First-principles data

formula, symmetry, case, method, result
SrGe2O5, C2/c, -, DFT (r2SCAN), lattice constant a 6.701 Å; lattice constant b 8.995 Å; lattice constant c 6.922 Å
WSi2C3, No. 156, "point defect B_C (next to 4 Si), sublattice concentration 1/12", DFT (r2SCAN), lattice constant a 3.129 Å; lattice constant c 8.081 Å; mean distance from the doped site to its 4 nearest neighbours 1.926 Å; change in volume per atom 1.921 %
Ge8SiC, No. 44, "point defect Al_Si, sublattice concentration 1/5", DFT (r2SCAN), lattice constant a 3.841 Å; lattice constant b 3.840 Å; lattice constant c 27.41 Å; mean distance from the doped site to its 4 nearest neighbours 2.424 Å; change in volume per atom 0.412 %
B20 cobalt monosilicide, -, "point defect Ag_Si, with 3.12% silver", DFT (r2SCAN), lattice constant a 4.405 Å; mean distance from the doped site to its 13 nearest neighbours 2.602 Å; change in volume per atom 1.489 %